r²SCAN+D3(BJ) gives zirconium diselenide (ZrSe<sub>2</sub>) (space group P6<sub>3</sub>/mmc) an a of 3.733 Å and a lattice parameter c of 25.16 Å.
DFT (PBEsol) gives chalcopyrite silver indium telluride an a of 6.475 Å and a lattice parameter c of 12.62 Å. Experiment gives it a = 6.42, c = 12.59 Å (chalcopyrite, 298 K).
DFT (r2SCAN) gives Ti2Ir6B (space group P4/mmm) an a of 3.995 Å and a lattice parameter c of 7.789 Å.
DFT (r2SCAN) predicts that the Na<sub>V</sub> defect (site 2 of 4) in V<sub>4</sub>SrO<sub>10</sub> (space group P-1) (substitution level 1/8) has an a of 6.161 Å, a b-axis length of 7.301 Å, a lattice parameter c of 9.174 Å, an average of the 5 shortest interatomic distances from the doping site of 2.229 Å and a relative variation of the volume per atom of 2.876 %.
DFT (PBEsol) predicts that a (010)-oriented slab of In<sub>3</sub>ZrHf<sub>2</sub> (thickness ≈ 13 Å, indexed as {110} in the underlying tetragonal cell) has an a of 4.369 Å, a b-axis length of 4.389 Å, a mean nearest-neighbour (NN) spacing of 3.060 Å and a thickness excluding van der Waals radii of 11.15 Å.
DFT (r2SCAN) predicts that Ag substituting for Pt in BaPtSnGe2 (space group I4mm) (1 in 5) has an a of 4.759 Å, a lattice parameter c of 10.54 Å, an average of the 5 shortest interatomic distances from the doping site of 2.726 Å and a relative variation of the volume per atom of 1.566 %.
hybrid DFT (HSE06) predicts that Si substituting for O (3-fold site) in orthorhombic CaZrO3 (space group Pnma) (1 in 24) has an a of 5.870 Å, a b-axis length of 8.024 Å, a lattice parameter c of 5.671 Å, an average of the 3 shortest interatomic distances from the doping site of 2.570 Å and a relative variation of the volume per atom of 3.885 %.
DFT (r2SCAN) gives Si substituting for Ni in delta-Al3Ni2 (space group P-3m1) (1 in 18) an a of 4.026 Å, a lattice parameter c of 4.861 Å, an average of the 11 shortest interatomic distances from the doping site of 2.597 Å and a relative variation of the volume per atom of 0.915 %.
DFT (r2SCAN) gives Pb<sub>3</sub>Zr<sub>5</sub>Sb (space group P6<sub>3</sub>/mcm) an a of 8.908 Å and a lattice parameter c of 6.055 Å.
DFT (r2SCAN) gives Mn substituting for Ni (10-fold site) in VNi5In (space group P4/mmm) (1 in 20) an a of 3.515 Å, a lattice parameter c of 7.427 Å, an average of the 10 shortest interatomic distances from the doping site of 2.574 Å and a relative variation of the volume per atom of 1.250 %.
DFT (r2SCAN) predicts that the S<sub>Cl</sub> defect in Bi<sub>2</sub>AgSe<sub>3</sub>Cl (space group P2<sub>1</sub>/m) (substitution level 1/4) has an a of 8.075 Å, a b-axis length of 4.151 Å, a lattice parameter c of 11.13 Å, an average of the 2 shortest interatomic distances from the doping site of 2.760 Å and a relative variation of the volume per atom of -0.892 %.
DFT (r2SCAN) predicts that the Mn<sub>Si</sub> defect (site 2 of 4) in 8H-silicon carbide (Mn doping level: 12.5%) has an a of 3.082 Å, a lattice parameter c of 20.34 Å, an average of the 4 shortest interatomic distances from the doping site of 1.951 Å and a relative variation of the volume per atom of 1.190 %.
DFT (r2SCAN) gives Al<sub>2</sub>InSc<sub>3</sub>N<sub>6</sub> (space group C2/m) an a of 13.46 Å, a b-axis length of 3.124 Å and a lattice parameter c of 6.200 Å.
DFT (r2SCAN) predicts that the Si<sub>Ge</sub> defect in Ga<sub>2</sub>GeS (space group I-42d) (substitution level 1/8) has an a of 5.579 Å, a lattice parameter c of 11.31 Å, an average of the 4 shortest interatomic distances from the doping site of 2.380 Å and a relative variation of the volume per atom of -0.379 %.
DFT (r2SCAN) predicts that the Al<sub>Zn</sub> defect (12-fold site) in Zn<sub>3</sub>Zr<sub>3</sub>N (space group Fd-3m) (substitution level 1/12) has an a of 12.10 Å, an average of the 12 shortest interatomic distances from the doping site of 2.851 Å and a relative variation of the volume per atom of 0.381 %.
DFT (r2SCAN) gives the Sn<sub>Ga</sub> defect in AlGaZr<sub>4</sub> (space group P4/mcc) (substitution level 1/4) an a of 6.785 Å, a lattice parameter c of 5.476 Å, an average of the 10 shortest interatomic distances from the doping site of 2.925 Å and a relative variation of the volume per atom of 1.561 %.